Calculated properties

Calculations on a neutral Pb interstitial in Zr5Pb3Se in P63/mcm (36-atom cell) with PBEsol yield a density of states within about 0.4 eV of the Fermi level of 0.508 states/eV per atom.
Calculations on 2H-NbTe2 with r²SCAN+D3(BJ) yield a density of states within about 0.4 eV of the Fermi level of 0.741 states/eV per atom.